First-principles data

formula, symmetry, system, theory, remark, result
TlSe-type KInS2, -, -, r2SCAN meta-GGA, -, rms displacement along one axis at 298 K (K) 0.149 Å; rms displacement along one axis at 298 K (In) 0.116 Å; rms displacement along one axis at 298 K (S) 0.119 Å
triniobium octachloride, P-3m1, -, r2SCAN+rVV10, -, vibrational free energy (50 K) 40 meV/atom; vibrational free energy (100 K) 38 meV/atom; vibrational free energy (200 K) 24 meV/atom; vibrational free energy (298 K) 0.0 meV/atom; vibrational free energy (600 K) -115 meV/atom; vibrational free energy (1000 K) -326 meV/atom
BaCaSi, P4/nmm, -, HSE06 + spin-orbit coupling, -, "undoped conductivity over relaxation time (a, 300 K) 0.00052 ×10¹⁸ per Ω m s; undoped conductivity over relaxation time (a, 600 K) 0.11 ×10¹⁸ per Ω m s; undoped conductivity over relaxation time (a, 900 K) 0.84 ×10¹⁸ per Ω m s; undoped conductivity over relaxation time (c, 300 K) 7.2e-05 ×10¹⁸ per Ω m s; undoped conductivity over relaxation time (c, 600 K) 0.016 ×10¹⁸ per Ω m s; undoped conductivity over relaxation time (c, 900 K) 0.12 ×10¹⁸ per Ω m s"
Zr3Al, Pm-3m, -, r2SCAN meta-GGA, -, root mean square Fermi speed 0.41 ×10⁶ m/s; coupling weighted logarithmic mean phonon energy 17 meV; coupling weighted root mean square phonon energy 18 meV; lambda times mean square phonon energy 150 meV²; phonon energy below which half of lambda lies 17 meV; highest phonon energy 32 meV
Tl2TiO3, Pnma, -, r2SCAN meta-GGA, -, strongest infrared line 623 cm-1; strongest infrared line's intensity 1582 km/mol; total infrared intensity 6170 km/mol; highest polar longitudinal frequency 771 cm-1
Sr6Ru3O14, P3, -, r2SCAN meta-GGA, -, net magnetic moment 0.00 μB/atom
zinc pyrosulfate, P-1, free holes, HSE06 + spin-orbit coupling, "The holes are so heavy that they may hop rather than move in bands, which the calculation assumes", highest power factor over relaxation time (300 K) 7.7 ×10¹⁰ W/(m K² s); highest power factor over relaxation time (600 K) 8.1 ×10¹⁰ W/(m K² s); highest power factor over relaxation time (900 K) 9.1 ×10¹⁰ W/(m K² s)
LaTaO4, Cmc21, -, r2SCAN meta-GGA, signs depend on the cell's orientation, second-harmonic coefficient (d33) 5.39 pm/V; second-harmonic coefficient (d31) 2.35 pm/V; second-harmonic coefficient (d32) 0.50 pm/V
cadmium polonide, F-43m, -, r2SCAN+rVV10, -, mean phonon frequency 84 cm-1; Debye temperature of the mean phonon frequency 161 K; widest phonon gap 18 cm-1; zero point energy 15.6 meV/atom; isochoric specific heat at 298 K 0.153 J/(g K)
BiCu2AlSe4, I-42m, -, HSE06 + spin-orbit coupling, -, undoped Seebeck coefficient with scattering by density of states (300 K) -2 μV/K; undoped Seebeck coefficient with scattering by density of states (600 K) -95 μV/K; undoped Seebeck coefficient with scattering by density of states (900 K) -97 μV/K
Cu4SiP8, I41/a, -, r2SCAN meta-GGA, -, isochoric specific heat at 298 K 0.521 J/(g K)
Ca2Si9B36C, Cm, -, r2SCAN meta-GGA, -, highest phonon frequency 1101 cm-1; mean phonon frequency 600 cm-1; Debye temperature of the mean phonon frequency 1151 K; widest phonon gap 42 cm-1; zero point energy 111.6 meV/atom; isochoric specific heat at 298 K 0.869 J/(g K)